Calculated properties

CaRhSi4 [C2/m] by DFT-r2SCAN -> absorption of a small sphere in water (400 to 700 nm) 13 μm²/μm³, absorption of a small sphere in water (700 to 1350 nm) 5.0 μm²/μm³